Simulation summary

r²SCAN-L predicts that Rh incorporated on the Pt sublattice (Rh_Pt) in 1T-PtSe2 (P-3m1) (1 in 9) has a N(E) within ~0.4 eV of E_F of 0.192 states/eV per atom.